Computed values

DFT (LDA) gives Ruddlesden-Popper Sr3Ti2O7 with 2 Zr for Ti in 2 formula units (lowest arrangement found, stress-free, space group P21, the ideal Ruddlesden-Popper cell's axes a ≤ b) (remark: not checked against measurements; functionals disagree on whether it's polar; the cell is polar, so this may be a frozen ferroelectric's response; includes local shifts around the defects) an ionic polarization calculated from formal charges of 1.2 μC/cm².